Computed values

trigonal Se (space group P3121), +3% biaxial strain in the (0001) plane; DFT (LDA) (remark: doubtful: it relaxed to a cell whose proportions differ from the given one's by over 8%); strain-induced change in total energy 3.956 meV atom⁻¹; mean biaxial stress (tension positive) 1.112 GPa
cinnabar mercury telluride, +2% isotropic strain within the (11-20) plane; DFT-r2SCAN; strain-induced change in total energy 2.605 meV atom⁻¹; mean biaxial stress (tension positive) 0.590 GPa
tantalum pentoxide (space group Pmmn, #59), -3% biaxial strain parallel to (001), zero out-of-plane strain; r2SCAN+SOC; strain-induced change in total energy 46.09 meV atom⁻¹; mean biaxial stress (tension positive) -18.44 GPa
Cd2 P4 Si1 Sn1 (space group I-4, #82), +1.2% isotropic strain within the (110) plane; DFT-PBEsol; strain-induced change in total energy 2.752 meV atom⁻¹; mean biaxial stress (tension positive) 1.592 GPa
Br4 Hf1 I2 Rb2 (space group C2/m, #12), ε_[010] = -2.4%, uniaxial; DFT-PBEsol; strain-induced change in total energy 1.197 meV atom⁻¹; uniaxial stress σ (positive in tension) -0.463 GPa
wurtzite indium arsenide, [11-20] axis strained by +2%, remaining dimensions unchanged; DFT-PBEsol; strain-induced change in total energy 2.681 meV atom⁻¹; uniaxial stress σ (positive in tension) 1.789 GPa
Cd2 Mg1 Te4 Zn1 (space group Cm, #8), -1.5% isotropic strain within the (010) plane; DFT-r2SCAN; strain-induced change in total energy 3.313 meV atom⁻¹; mean biaxial stress (tension positive) -1.071 GPa
Br4 Ra1 Sr1 (space group R-3m, #166), +2% isotropic strain within the (0001) plane; PET-MAD-S 1.6+D3(BJ) (machine-learned potential); strain-induced change in total energy 2.329 meV atom⁻¹; mean biaxial stress (tension positive) 0.521 GPa
BN (space group Fmm2), +1.5% shear strain between [100] and [010]; vdW-DF3-opt2; strain-induced change in total energy 0.075 meV atom⁻¹; stress in shear 0.179 GPa
O8 Sc1 V2 Y1 (space group I-4, #82), +1.5% biaxial strain parallel to (001), zero out-of-plane strain; DFT-PBEsol; strain-induced change in total energy 5.939 meV atom⁻¹; mean biaxial stress (tension positive) 5.563 GPa
Mg2SnPbS2Se2 (space group Cm), -1% uniaxial strain along [001]; DFT-r2SCAN; strain-induced change in total energy 0.438 meV atom⁻¹; uniaxial stress σ (positive in tension) -0.594 GPa
Cd2 Hg1 Te4 Zn1 (space group P3m1, #156), [0001]–[11-20] shear strain: +2.25%; PET-OMAD-S (machine-learned potential); strain-induced change in total energy 0.635 meV atom⁻¹; stress in shear 0.282 GPa
2H-SiC (space group P63mc), -0.5% uniaxial strain along [11-20]; PBEsol+D3; strain-induced change in total energy 0.483 meV atom⁻¹; uniaxial stress σ (positive in tension) -2.421 GPa
strontium selenate (space group I4_1/a, #88), -1.5% isotropic strain within the (001) plane; DFT-PBEsol; strain-induced change in total energy 2.926 meV atom⁻¹; mean biaxial stress (tension positive) -2.329 GPa
zinc oxide (space group P6_3mc, #186), -0.5% isotropic strain within the (11-20) plane; DFT-PBEsol; strain-induced change in total energy 0.337 meV atom⁻¹; mean biaxial stress (tension positive) -0.909 GPa
Ag1 Cu8 (space group I4/mmm, #139), +2.4% isotropic strain within the (001) plane; BEEF-vdW (remark: doubtful); strain-induced change in total energy 3.977 meV atom⁻¹
Sr2CN2F2 (space group P-3m1), +0.5% uniaxial strain along [1-100]; optB88-vdW; strain-induced change in total energy 0.094 meV atom⁻¹; uniaxial stress σ (positive in tension) 0.359 GPa
CuAu-ordered copper indium sulfide, +0.5% isotropic strain within the (001) plane; DFT (LDA); strain-induced change in total energy 0.274 meV atom⁻¹; mean biaxial stress (tension positive) 0.425 GPa
ordered SnS1.5Te0.5 (space group P-3m1, #164), -0.5% isotropic strain within the (0001) plane; SevenNet-0+D3(BJ) (machine-learned potential); strain-induced change in total energy 0.372 meV atom⁻¹; mean biaxial stress (tension positive) -0.503 GPa
As2 Na1 O7 Y1 (space group C2, #5), ε_[100] = +1%, uniaxial; PET-OMAD-S (machine-learned potential); strain-induced change in total energy 0.313 meV atom⁻¹; uniaxial stress σ (positive in tension) 0.703 GPa
Cd1 S3 Zn2 (space group I-4m2, #119), -1.5% isotropic strain within the (001) plane; vdW-DF-cx; strain-induced change in total energy 2.506 meV atom⁻¹; mean biaxial stress (tension positive) -1.146 GPa
Ag2 Au1 Rb1 S2 (space group C2/m, #12), +1.6% biaxial strain parallel to (010), zero out-of-plane strain; optB88-vdW (remark: doubtful: it relaxed to a cell whose proportions differ from the given one's by over 8%); strain-induced change in total energy 1.447 meV atom⁻¹; mean biaxial stress (tension positive) 0.518 GPa
KGaSnS4 (space group I-4), +1.5% biaxial strain in the (001) plane; DFT-r2SCAN; strain-induced change in total energy 1.722 meV atom⁻¹; mean biaxial stress (tension positive) 0.643 GPa
Mg1 O3 Zn2 (space group I-4m2, #119), -1% isotropic strain within the (001) plane; rigid-ion Morse (force field); strain-induced change in total energy 0.571 meV atom⁻¹; mean biaxial stress (tension positive) -0.795 GPa